{"formula": "(101) α-cristobalite SiO2 bearing 4.9 NH2 groups per nm²", "case": "etch step (*O)SiF3 + HF(g) + H2O(g) → *OH + H2O(g) + SiF4(g) (HF breaking the last Si-O back bond, with H2O as the proton's relay; once the site has reacted with 2 HF), cell area 1.63 nm²", "xc": "HSE06-D3(BJ)//r2SCAN+rVV10 with a ωB97M-V cluster correction", "remark": "r2SCAN+rVV10 missed its lab check on barriers; a higher saddle may lie on the way; a lower path may exist; the saddle covers only a later part of the step; the surface is metastable, as it has a lower form", "barrier height relative to the separated reactants [eV]": -0.27}
{"formula": "β-Si3N4(0001) with NH2 at 6.0 × 10¹⁴ cm⁻² and NH at 6.0 × 10¹⁴ cm⁻²", "case": "reaction N-AlEt2* + NH3 + NH3 → N-AlEt(NH2)* + C2H6 + NH3 (co-reactant's ligand exchange; following N-H* + AlEt3 → N-AlEt2* + C2H6; the grafted Al is bonded to one N and two NH2 of the surface), cell area 1.50 nm²", "xc": "HSE06-D3(BJ)//r2SCAN+rVV10", "remark": "r2SCAN+rVV10 missed its lab check on barriers", "ETS relative to the separated reactants [eV]": 0.12, "reverse activation energy relative to the adsorbed products [eV]": 1.20}